According to r2SCAN-D4//ωB97X-D3(BJ), the gas-phase DEA reaction MgF(OH) + e⁻ → Mg(OH)⁻ + F (remark: not checked against measurements) has a 0 K thermochemical limit for the reaction of 4.90 eV.

At the ωB97M-V//ωB97X-D3(BJ) level, dissociative electron ionisation of an isolated SOI2 molecule into SI2⁺, atomic oxygen and 2 outgoing electrons (remark: not checked against measurements) shows a 0 K thermochemical limit for the reaction of 12.50 eV.

At the CCSD(T)//ωB97X-D3(BJ) level, dissociative electron ionisation of an isolated CHF2CHF molecule into C2HF3⁺, atomic hydrogen and 2 outgoing electrons (parent molecule: 1,2,2-trifluoroethyl radical) (remark: not checked against measurements) shows a 0 K thermochemical limit for the reaction of 11.90 eV.

According to PBE0-D3(BJ)//ωB97X-D3(BJ), the gas-phase dissociative ionization e⁻ + CH3Br → CH2Br + H⁺ + 2 e⁻ has a 0 K thermochemical limit for the reaction of 17.75 eV.

At the r2SCAN-D4//ωB97X-D3(BJ) level, the reaction Co(SiCl3)(CO)2(g) + e⁻ → Co(CO)2⁺(g) + SiCl3⁻(g) + e⁻ (remark: not checked against measurements; a ground state's spin is unsure) shows a 0 K thermochemical limit for the reaction of 6.72 eV.

At the B2GP-PLYP-D3(BJ)//ωB97X-D3(BJ) level, dissociative electron ionisation of isolated CF3CO to CF3C⁺ + O + 2e⁻ (cation rearranged) (parent molecule: trifluoroacetyl radical) (remark: not checked against measurements) shows a 0 K thermochemical limit for the reaction of 16.53 eV.

At the PBE0-D3(BJ)//ωB97X-D3(BJ) level, electron-impact polar dissociation of Rh(O2CH) gas to O2CH⁻ + Rh⁺ (remark: not checked against measurements; an atom's spin-orbit lowering may be too small) shows a 0 K thermochemical limit for the reaction of 7.71 eV.

At the B2GP-PLYP-D3(BJ)//ωB97X-D3(BJ) level, the gas-phase dissociative ionization e⁻ + SnCl2(CO) → SnCl(CO) + Cl⁺ + 2 e⁻ (remark: not checked against measurements) shows a 0 K thermochemical limit for the reaction of 16.77 eV.